Computed values

Crystal; Space group; Method; Result
In₂Si; I4/mcm; HSE; density of states within about 0.2 eV of the Fermi level 0.394 states/eV per atom
NNb₃P₃Ta; Cm; PET-OMAD-S (machine-learned potential); formation energy -1.01 eV/atom